{"formula": "BaCu3S3", "sg": "R-3", "case": "point defect I_{S}, on 1 of 12 sublattice sites", "xc": "r2SCAN+SOC", "remark": "doubtful: it includes the strain energy of another functional's geometry", "energy of substitution [eV]": 0.07}
{"formula": "Ag2HgSe3SiTe", "sg": "Cm", "case": "point defect Br_{Se} (site 2 of 2), on 1 of 12 sublattice sites", "xc": "PET-OMAD-S (machine-learned potential)", "energy of substitution [eV]": -0.05}
{"formula": "AsIn4P2Sb", "sg": "Cm", "case": "point defect Se_{As} (site 2 of 2), on 1 of 4 sublattice sites", "xc": "HSE06", "remark": "doubtful", "energy of substitution [eV]": 0.18}
{"formula": "w-boron nitride", "case": "point defect Se_{B}, on 1 of 24 sublattice sites", "xc": "r2SCAN", "energy of substitution [eV]": 15.01}
{"formula": "GeS7Sb4", "sg": "P2_1/m", "case": "point defect Cl_{S} (site 6 of 7), on 1 of 28 sublattice sites", "xc": "vdW-DF2", "remark": "doubtful", "energy of substitution [eV]": -0.24}
{"formula": "ilmenite-type zinc metatitanate", "sg": "R-3", "case": "point defect Mo_{Ti}, on 1 of 8 sublattice sites", "xc": "r2SCAN+rVV10", "energy of substitution [eV]": 4.93}
{"formula": "PtTi3", "sg": "Pm-3n", "case": "point defect Ir_{Pt}, on 1 of 8 sublattice sites", "xc": "rVV10", "remark": "doubtful: it includes the strain energy of another functional's geometry", "energy of substitution [eV]": 0.21}
{"formula": "AlAs6In6P", "sg": "Imm2", "case": "point defect S_{As} (site 3 of 3), on 1 of 12 sublattice sites", "xc": "HSE06", "remark": "doubtful: it includes the strain energy of another functional's geometry", "energy of substitution [eV]": 0.43}
{"formula": "LiLa2FeO6", "sg": "R-3", "case": "P substituting for Fe, 1 in 4", "xc": "HSE06", "remark": "not the ground state", "energy of substitution [eV]": -4.38}
{"formula": "Al3Pd2Y", "sg": "P6/mmm", "case": "point defect Cd_{Al}, on 1 of 18 sublattice sites", "xc": "r2SCAN", "energy of substitution [eV]": 1.05}
{"formula": "HfS5Se3Sn3", "sg": "Cm", "case": "point defect Br_{Se} (site 2 of 3), on 1 of 6 sublattice sites", "xc": "PBEsol", "energy of substitution [eV]": -0.67}
{"formula": "TaSi2 (tantalum disilicide)", "sg": "P3_112", "case": "point defect Bi_{Ta}, on 1 of 9 sublattice sites", "xc": "MACE-MPA-0 (machine-learned potential)", "energy of substitution [eV]": 5.84}